Computed values

Task: estimate the DFT-PBE result for WO3 (space group P1) (-2.25% biaxial strain in the (001) plane).
Answer: strain energy E_s 6.358 meV atom⁻¹ and average of the two in-plane principal stresses (tension taken as positive) -2.812 GPa